Calculated properties

r2SCAN+U predicts that Ba1 Cu2 O10 Pt1 Sr2 Y2 (C2/m) has an energy of formation of -2.47 eV per atom.
r²SCAN predicts that Bi1 Sc3 Te2 (P63/mmc) has a shear modulus of 39 GPa and a Young's modulus of 97 GPa.
r2SCAN+rVV10 gives HfNi2Al5 (I4/mmm) a volume of 14.2 Å³ per atom.
r2SCAN+rVV10, for the best-conducting or the mean polarisation gives Bi1 Nb3 (Pm-3n) (remark: above a zero of ε1 at 0.13 eV that is too damped to count) an energy of the lowest plasmon for the best-conducting or the mean polarisation of 19.77 eV.
r²SCAN gives the Cu1 N2 Sr2 (110) surface (I4/mmm) a surface energy of 0.61 J/m².
r²SCAN gives lithium metavanadate (LiVO3) (P21/c) a shear modulus of 24 GPa and a Young's modulus of 62 GPa.
r²SCAN gives Ag3 In1 Zn1 (P-1) a phonon-limited resistivity at 300 K along the best direction in r2SCAN of 7.56 μΩ cm.
r²SCAN gives the Bi1 Ca1 Cl6 K1 (11-1) surface (P21) a surface energy of 0.21 J/m².
r2SCAN+DMFT at 600 K with no U on the anions predicts that SrV4O10 (P-1) has a photon energy at which an insulator's absorption reaches 5 per μm by DMFT of 1.1 eV, a solar absorptance of an insulator's 200 nm film by DMFT of 60 %, an absorption coefficient at 633 nm by DMFT of 7.4 per μm and a reflectance at 633 nm by DMFT of 15 %.
r²SCAN predicts that Ga1 In1 Mg1 O4 (R3m) has an energy of formation of -2.25 eV per atom.
r²SCAN gives the Cu1 Ni1 Zr4 (001) surface (I422) (spin-paired calculation) a surface energy of 1.87 J/m².
r²SCAN predicts that Cu1 Mn1 Sb2 (P-3m1) has a ratio of the second-greatest to the greatest of the three principal plasma energies of 1, a share of sunlight that a flat surface absorbs of 33 %, a transmittance of daylight through a film 10 nm thick of 19 %, a plasmonic quality −ε1/ε2 at 633 nm of 0.51, a reflectance at 633 nm of 69 % and a contrast of the reflectance between polarisations at 633 nm of 6 points.